crystal & symmetry & system & theory & remark & result \\
\hline
monoclinic Ga$_{2}$O$_{3}$ & - & Os dopant on a Ga site (Os$_\text{Ga}$), at the Ga site with 6 O neighbors (average distance 2.00 Å), spin moment 2 μB in the +1 charge state and 1 μB in the 0 charge state & HSE06 & the host also self-traps holes; such energies were too low in their lab check & vertical luminescence energy for valence-band hole capture, initial defect charge 0 2.58 eV; vertical optical ionization energy, hole to the valence band, initial charge state +1 4.19 eV \\
reaction Al(CH2CHCH2)(N(CH3)2)* → Al(N(CH3)2)* + CH2CHCH2* on Al-terminated NiAl(100) & - & - & rev-vdW-DF2 & this method missed its lab check & reaction barrier measured from the adsorbed reactant 0.79 eV \\
Al$_{8}$SbAs$_{7}$ & F-43m & W at an interstitial site (W$_\text{i}$), ordered phase of the alloy & DD-RSH-CAM & a lower state may be missing; spin-orbit coupling matters here, and is left out; less sure for a partly filled d or f shell; this method missed its lab check & (2+/+) thermodynamic transition level above the valence band edge 0.42 eV; (2+/+) thermodynamic transition level below the conduction band edge 1.36 eV; (+/0) thermodynamic transition level above the valence band edge 1.08 eV; (+/0) thermodynamic transition level below the conduction band edge 0.71 eV \\
wurtzite AlN & P6$_{3}$mc & C–C complex (C$_\text{N}$–C$_\text{N}$), q = 0 & r²SCAN & - & Bader partial charge q on one aluminum atom lying 1.5 Å from the defect center 2.34 e; Bader partial charge q on one aluminum atom lying 2.0 Å from the defect center 2.38 e; avg. Bader charge (2 Al sites, 2.5 Å from defect center) 2.37 e; avg. Bader charge (2 N sites, 2.8 Å from defect center) -2.40 e; avg. Bader charge (2 N sites, 2.9 Å from defect center) -2.40 e; avg. Bader charge (2 Al sites, 2.9 Å from defect center) 2.37 e \\
the reaction MoF6* + Si* → MoF5* + SiF* on Mo(321) precovered with 5.4 Si per nm² & - & 1.11 nm² cell & harmonic transition-state theory on RPBE//rev-vdW-DF2 & the barrier may be too low, as DFT didn't follow the whole path; DFT didn't follow the whole path; may be too fast, as any rise to the separated fragments isn't counted & base-10 logarithm of the per-site forward rate constant in s⁻¹ at 200 °C and unit coverages 6.8; base-10 logarithm of the per-site forward rate constant in s⁻¹ at 300 °C and unit coverages 7.9; base-10 logarithm of the per-site forward rate constant in s⁻¹ at 400 °C and unit coverages 8.6 \\
LaF$_{3}$(0001) slab & - & reaction La* + 3 F* + 2 PEt3(g) → La vacancy + LaF3(PEt3)2(g) at a top La atom (originally bonded to 9 F), 1.33 nm² surface cell & RPBE//r2SCAN+rVV10 & not checked against measurements & overall reaction energy per removed atom 2.21 eV \\
the reaction CH* → C* + H* on Ir(111) precovered with 3.9 N per nm² & - & 1.03 nm² cell & RPBE//rev-vdW-DF2 & - & reaction barrier measured from the adsorbed reactant 1.33 eV; reverse barrier height, E$_{b}$,rev, from products at infinite separation on the surface 0.53 eV; ΔE$_{TS}$ relative to the clean surface (gas-phase reference for both) 0.58 eV \\
cubic Y$_{2}$O$_{3}$ & Ia-3 & vacancy–H complex (Va$_\text{O}$–H$_\text{i}$), charge -1, C1 symmetry, local vibrational mode: the 3rd highest of 3 & r²SCAN & - & harmonic frequency shift on replacing the defect's hydrogen with deuterium -279.5 1/cm; H/D wavenumber ratio in the harmonic approximation on deuteration of the defect 1.377 \\
Si(100)-(2×1):H with one H bonded to each Si of every dimer & - & band of the symmetric N-C stretch of CH2 bonded to C and N (mixed with the antisymmetric Hf-N stretch of N bonded to two C and Hf; skeletal bend at N bonded to two C and Hf; the lower in wavenumber of 2 such; one mode per cell) at the reacting site after the step Si-H* + Hf(NEt2)4 → Si-Hf(NEt2)3* + HNEt2, cell area 1.2 nm² & rev-vdW-DF2 & the product may have lower forms & mean bond length ⟨r⟩ of the stretching bonds 1.458 Å \\
Br-substituted H/4H-SiC(000-1) (one H atop each outermost C, 12.2 H per nm² replaced) & - & removal of one surface atom as SiBr(g), 0.98 nm² surface cell & rev-vdW-DF2//r2SCAN+rVV10 & not checked against measurements; a rebuilt layer, which a real surface needn't reach; an upper bound; on the hexagonally stacked one of this polytype's two terraces & energy required for removal at the least strongly held site found, any ligands being taken from the surface 4.63 eV \\
SiH2(NEt2)2 adsorbed on Ge(100)-(2×1), with one Cl on each dimer atom & - & molecular adsorbate, areal density 0.39 nm⁻² & r2SCAN+rVV10 & - & closest nonbonded contact between adsorbate Si and surface Cl 3.42 Å \\
gaseous RhCl3(CO) & - & - & ωB97M-V//ωB97X-D3(BJ) & - & multiplicity of the electronic ground state 1 \\
BN & F-43m & vacancy of B, net spin 3 μB at charge 0 and 2 μB at charge -1 & DD-r2SCAN & such values missed their lab check & classical (Franck-Condon) emission energy for radiative electron capture at charge 0 3.45 eV; optical ionization energy (vertical) for electron detrapping from charge -1 4.57 eV; vertical luminescence energy for valence-band hole capture, initial defect charge -1 2.11 eV; vertical optical ionization energy, hole to the valence band, initial charge state 0 3.23 eV \\
a-In-Ga-O (cation ratio In:Ga = 2:1) & - & Ga atom (neighbours O at 1.83, 1.90 and 1.92 Å; H at 1.59 Å; nearest metal In at 3.18 Å; 1.59 Å from the defect) at an O vacancy holding two H (charge +2; as one H on metal and a hydroxyl; the missing O was bonded to 1 In and 2 Ga; nearest metals Ga at 2.0 Å, Ga at 2.1 Å, In at 2.4 Å, In at 3.0 Å and Ga at 3.7 Å) & HSE06 on r2SCAN geometries & such values missed their lab check; a learned potential made the glass; the sign means little, as η is near 1 & ⁷¹Ga quadrupolar coupling constant C_Q -21.0 MHz; electric field gradient asymmetry parameter 0.98 \\
an O vacancy near the interface of ZrO2/SiO2 on Si(001) & - & 1.7 Å into the amorphous SiO2 from interface 3, the second interface of SiO2 with ZrO2, at a site bonded to 2 Si & TASK & one site in one model; one charge is only metastable; the same calculation in HSE06 missed its lab check & (+1/0) charge transition level above the Si VBM -1.12 eV \\
amorphous In-Ga-Zn oxide (In:Ga:Zn = 2:3:1) & - & Ga atom (bonded to 4 O; 2.57 Å from the defect) at interstitial H (charge -1; as a hydroxyl; nearest metals Ga at 2.6 Å, Ga at 2.6 Å, Ga at 2.8 Å, Ga at 3.4 Å and Zn at 3.4 Å) & HSE06 on r2SCAN geometries & such values missed their lab check; a learned potential made the glass; it may ionize in a larger cell; metals trap two of the electrons, and in HSE06 such forms are almost never as stable as charge +1 & ⁷¹Ga quadrupolar coupling constant C_Q -12.7 MHz \\
amorphous In-Zn oxide (In:Zn = 1:3) & - & O atom (neighbours Zn at 1.85 Å (which has 3 O), Zn at 1.89 Å (4 O), Zn at 1.89 Å (4 O); 3.74 Å from the defect) at an O vacancy (charge 0; the missing O was bonded to 1 In and 3 Zn; nearest metals Zn at 1.8 Å, Zn at 1.9 Å, In at 2.2 Å, Zn at 2.8 Å and Zn at 3.4 Å) & HSE06 on r2SCAN geometries & such values missed their lab check; a learned potential made the glass & electric quadrupole coupling constant C_Q of the O-17 nucleus 3.57 MHz; electric field gradient asymmetry parameter 0.69 \\
rutile SnO$_{2}$(110), hydroxylated with 4.7 terminal OH/nm² and 4.7 bridging OH/nm² & - & reaction O-H* + SnEt4 → O-SnEt3* + C2H6 (first ligand exchange), 1.29 nm² surface cell & r2SCAN+rVV10 & not checked against measurements; other bonds change too; sensitive to the slab's thickness & ΔE$_{rxn}$ from the separated reactants to the separated products -1.27 eV; E$_{rxn}$ with the gaseous product still adsorbed, relative to the separated reactants -1.52 eV; energy cost of desorbing the gaseous product from the surface 0.25 eV \\
(Li, Al)-codoped w-ZnO with Li on 8.33% and Al on 8.33% of cation sites & - & no applied stress, one quasirandom Zn$_{40}$Li$_{4}$Al$_{4}$O$_{48}$ supercell, lowest-energy route found for polarity inversion of 48 f.u., path unconstrained & HSE06 on r2SCAN+rVV10 geometries & - & calculated E$_{gap}$ (at the transition state) 2.7 eV \\
clean Rh(111) & - & surface Rh atom (bonded to 9 Rh, and to Co of the adsorbate; level with the adsorbate-free surface's top heavy atom) beside intact adsorbed CoCp2, coverage 1.01 × 10¹⁴ cm⁻² & r2SCAN ΔSCF on r2SCAN+rVV10 geometries & its lab check passed, but had no case like this; partly dissociated, with a bond stretched by over 18%; includes a rearrangement of the slab & Rh 3d5/2 binding energy (referenced to the Fermi level, calibrated to one measured line) 306.94 eV; Rh 3d5/2 relative binding energy (substrate line set to zero) -0.28 eV; Rh 3d5/2 core-level shift excluding final-state screening, relative to the same line of the substrate -0.38 eV; final-state relaxation term in BE(Rh 3d5/2) − BE(substrate Rh 3d5/2) 0.10 eV \\
m-ZrO$_{2}$ & - & Mg–Si complex (Mg$_\text{Zr}$–Si$_\text{Zr}$), charge -1, spin 1/2, about C1 symmetry, nucleus: Mg with 7 O at 2.04 to 2.42 Å, part of the defect, 4.79 Å from the atom with the most spin & r2SCAN on HSE06 geometries & this charge is never the stable one; the isotropic part lacks core polarization & ²⁵Mg Fermi contact term a$_{iso}$ -0.08 MHz; ²⁵Mg axial hyperfine parameter b (A∥ = a + 2b) -0.10 MHz \\
rocksalt MgO & - & B–H complex (B$_\text{Mg}$–H$_\text{i}$), charge +1, spin 1/2, about Cs symmetry, nucleus: O with 1 B at 1.47 Å and 4 Mg at 2.12 to 2.24 Å, 1.47 Å from the atom with the most spin & PBEsol on HSE06 geometries & this charge is never the stable one & Fermi contact hyperfine coupling a$_{iso}$ of ¹⁷O -18.5 MHz; ¹⁷O dipolar hyperfine coupling T (A∥ = a$_{iso}$ + 2T) -4.99 MHz; ¹⁷O nuclear quadrupole coupling e²Qq/h -4.12 MHz; net spin within the atom's Voronoi cell 0.030 electrons \\
anatase TiO$_{2}$ & I4$_{1}$/amd & Cr dopant on a Ti site (Cr$_\text{Ti}$), charge -1, spin 3/2, about D2d symmetry, nucleus: O with 2 Ti at 1.87 to 1.95 Å and 1 Cr at 1.97 Å, 1.97 Å from the atom with the most spin, mean of 4 alike & HSE06 & - & site-projected net spin of p character (PAW sphere) -0.002 electrons \\
aq. reaction forming Si(OH)$_{4}$ plus ZrF$_{3}$Cl from HCl plus ZrF$_{3}$(OSi(OH)$_{3}$) & - & in pure water, 1 M undissociated molecules, continuum solvation only & ωB97M-V/C-PCM//B3LYP-D4 & checked against only a few measurements & Gibbs free energy of reaction at 25 °C -8.9 kJ mol⁻¹ \\